{"compound": "orthorhombic Ti3Mo5", "space_group": "Imm2, no. 44", "method": "PET-OMAD-S (machine-learned potential)", "G_VRH [GPa]": 44.75, "E_VRH [GPa]": 124.1, "Poisson's ratio (Voigt–Reuss–Hill average)": 0.387, "polycrystalline P-wave velocity [km/s]": 5.362, "aggregate shear-wave velocity VS [km/s]": 2.303, "Debye temperature from elastic constants [K]": 311.9}
{"compound": "trigonal Na2LiMnH6", "space_group": "P-3m1, no. 164", "method": "PET-OMat-S (machine-learned potential)", "G_VRH [GPa]": 10.24, "E_VRH [GPa]": 26.49, "c11 [GPa]": 42.30, "c12 [GPa]": 11.55, "c13 [GPa]": 3.04, "c33 [GPa]": 75.99}
{"compound": "monoclinic InGaS2Se", "space_group": "Cm, no. 8", "method": "PET-OMat-S (machine-learned potential)", "G_VRH [GPa]": 13.77, "E_VRH [GPa]": 34.41, "Poisson's ratio (Voigt–Reuss–Hill average)": 0.249, "polycrystalline P-wave velocity [km/s]": 3.154, "aggregate shear-wave velocity VS [km/s]": 1.823, "Debye temperature from elastic constants [K]": 202.7}
{"compound": "Cs2NaInF6", "space_group": "Fm-3m", "method": "r2SCAN", "G_VRH [GPa]": 21.81, "E_VRH [GPa]": 55.46, "c11 [GPa]": 65.94, "c12 [GPa]": 27.64, "c44 [GPa]": 23.80}
{"compound": "monoclinic NbTa4Mo", "space_group": "C2/m, no. 12", "method": "MACE-MPA-0 (machine-learned potential)", "G_VRH [GPa]": 48.84, "E_VRH [GPa]": 136.2, "Poisson's ratio (Voigt–Reuss–Hill average)": 0.394, "polycrystalline P-wave velocity [km/s]": 4.426, "aggregate shear-wave velocity VS [km/s]": 1.850, "Debye temperature from elastic constants [K]": 239.1}
{"compound": "tetragonal TaPd7", "space_group": "I4/mmm, no. 139", "method": "GFN1-xTB (tight binding)", "G_VRH [GPa]": 53.92, "E_VRH [GPa]": 145.9, "c11 [GPa]": 225.6, "c12 [GPa]": 132.3, "c13 [GPa]": 139.7, "c33 [GPa]": 217.1}
{"compound": "orthorhombic AgCuHgGeTe4", "space_group": "Ama2, no. 40", "method": "PET-OMat-S (machine-learned potential)", "G_VRH [GPa]": 10.41, "E_VRH [GPa]": 28.72, "Poisson's ratio (Voigt–Reuss–Hill average)": 0.379, "polycrystalline P-wave velocity [km/s]": 2.921, "aggregate shear-wave velocity VS [km/s]": 1.288, "Debye temperature from elastic constants [K]": 136.9}
{"compound": "cubic Mg6PbO8", "space_group": "Fm-3m, no. 225", "method": "r2SCAN", "G_VRH [GPa]": 92.06, "E_VRH [GPa]": 224.8, "c11 [GPa]": 220.0, "c12 [GPa]": 91.43, "c44 [GPa]": 117.1}
{"compound": "rhombohedral In6GaAs7", "space_group": "R3, no. 146", "system": "using the In6GaP7 cell parameters", "method": "r2SCAN", "G_VRH [GPa]": 30.63, "E_VRH [GPa]": 82.83, "c11 [GPa]": 141.8, "c12 [GPa]": 72.65, "c13 [GPa]": 64.95}
{"compound": "orthorhombic La3Zn2Sn2", "space_group": "Immm, no. 71", "method": "MACE-MPA-0 (machine-learned potential)", "G_VRH [GPa]": 24.14, "E_VRH [GPa]": 62.56, "Poisson's ratio (Voigt–Reuss–Hill average)": 0.296, "polycrystalline P-wave velocity [km/s]": 3.590, "aggregate shear-wave velocity VS [km/s]": 1.934, "Debye temperature from elastic constants [K]": 209.6}
{"compound": "cubic KBaSb", "space_group": "F-43m, no. 216", "method": "PBEsol", "G_VRH [GPa]": 9.79, "E_VRH [GPa]": 25.39, "c11 [GPa]": 36.75, "c12 [GPa]": 12.84, "c44 [GPa]": 8.56}
{"compound": "rhombohedral In5CuSe6S2", "space_group": "R3m, no. 160", "method": "PET-MAD-S 1.6 (machine-learned potential)", "G_VRH [GPa]": 23.44, "E_VRH [GPa]": 62.54, "c11 [GPa]": 99.91, "c12 [GPa]": 45.75, "c13 [GPa]": 40.14, "c33 [GPa]": 113.9}